We ran rev-vdW-DF2//r2SCAN+rVV10 on the etch step (*O)Si(CH3)3 + HF(g) + HF(g) → (*O)SiF(CH3)2 + CH4(g) + HF(g) (HF replacing CH3, with a second HF as the proton's relay) on α-cristobalite SiO₂(101) surface with 2.4 trimethylsiloxy groups/nm² and 2.4 OH/nm² (1.63 nm² cell) (remark: not checked against measurements) and found that its total binding energy of the two co-adsorbed molecules before reaction (negative if bound) is -1.34 eV, its reaction energy from the separated reactants to the separated products is -1.69 eV, its reaction energy from the separated reactants to the separated products, at the best site found is -1.96 eV and its reaction energy from the separated reactants to the adsorbed products, before desorption is -2.12 eV.